First-principles data

| crystal | system | functional | remark | result |
|---|---|---|---|---|
| α-cristobalite SiO2(101) with 4.9 single silanols per nm² | etch step (*O)3Si(OH) + HF(g) → (*O)3SiF + H2O(g) (HF replacing OH), 1.63 nm² cell | RPBE//r²SCAN+rVV10 | r2SCAN+rVV10 missed its lab check on barriers | activation barrier (from the adsorbed state) 1.30 eV; transition-state energy (relative to the separated reactants) 0.90 eV; reverse barrier (from the adsorbed products) 1.34 eV |
| Cl-terminated Si(001)-(2×1) | reaction SiH3(g) + Cl* → SiH3Cl(g) (abstraction by a radical) at a surface Si atom, slab model with a 2.36 nm² lateral cell | HSE06-D3(BJ)//r²SCAN+rVV10 | r2SCAN+rVV10 missed its lab check on barriers; a barrierless path may exist | activation barrier (from the adsorbed state) 0.16 eV; transition-state energy (relative to the separated reactants) -0.02 eV; reverse barrier (from the adsorbed products) 0.82 eV; overall barrier (largest rise from any state to a later one, desorption included) 0.33 eV |